Calculated properties

formula; symmetry; theory; result
Fr2NaMo3F12; R-3m; r2SCAN+U; electron effective mass 0.60 m_0
Mg₁₅Y; P6̄m2; r2SCAN meta-GGA; "11 component of the elastic stiffness tensor in Voigt notation 62.7 GPa; 12 component of the elastic stiffness tensor in Voigt notation 37.0 GPa; 13 component of the elastic stiffness tensor in Voigt notation 17.6 GPa; 33 component of the elastic stiffness tensor in Voigt notation 85.5 GPa; 44 component of the elastic stiffness tensor in Voigt notation 23.1 GPa"
AuSn₂Ti₈; C2/m; r2SCAN meta-GGA; "⟨V_Bader⟩(Ti) 14.5 Å^3; ⟨V_Bader⟩(Au) 26.0 Å^3; ⟨V_Bader⟩(Sn) 27.6 Å^3"
BrNZr; Pmmn; r2SCAN+rVV10; "average Zr Bader charge 2.36 e; average N Bader charge -1.70 e; average Br Bader charge -0.66 e"